Simulation summary

r2SCAN+U run on Sr7CaCo4Fe4O24 (R3m) finished: theoretical density = 5.54 g/cm3
r2SCAN+rVV10 run on SrAu2F12 (P-4m2) finished: theoretical density = 4.90 g/cm3
r2SCAN+rVV10 run on SrMnGe2S6 (C2/c) finished: theoretical density = 3.23 g/cm3
r2SCAN run on YSF (P63/mmc) finished: theoretical density = 3.92 g/cm3 [experiment: density 3.93 g/cm³ (hexagonal β, 293 K, directly measured, not X-ray, direct density measurement)]
r2SCAN run on Fe3GaAl (R-3m) finished: theoretical density = 6.43 g/cm3
r2SCAN run on Hf4Mn3Ir (Pmmm) finished: theoretical density = 12.7 g/cm3
r2SCAN run on UNi2Ge2 (I4/mmm) finished: theoretical density = 10.3 g/cm3
r2SCAN run on Zr4CoCu3 (Pmm2) (remark: elastically unstable) finished: theoretical density = 7.39 g/cm3
r2SCAN+U+rVV10 run on Tl2WCl6 (I4/mmm) finished: theoretical density = 5.69 g/cm3
r2SCAN+rVV10 run on Ca(PF6)2 (P-4m2) finished: theoretical density = 2.88 g/cm3
r2SCAN run on CaLa4Ru (P21/m) finished: theoretical density = 5.40 g/cm3
r2SCAN run on cubic Laves phase LuCo2 (Fd-3m) finished: theoretical density = 11.1 g/cm3